| Crystal | Space group | Theory | Result |
|---|---|---|---|
| La2Rh2AsPO2 | P4mm, No. 99 | DFT-r2SCAN | elastic stiffness C11 192 GPa; elastic stiffness C12 58.8 GPa; elastic stiffness C13 72.8 GPa; elastic stiffness C33 125 GPa; elastic stiffness C44 43.7 GPa; elastic stiffness C66 43.5 GPa |
| Na2Zn2O3 | P21/c | r²SCAN shifted to the HSE06 gap | 589 nm index of refraction with vibration direction nearly normal to (001) 1.85; real part of the refractive index for E ∥ b at 589 nm 1.89; n (λ = 589 nm, E at 6° to a) 1.89 |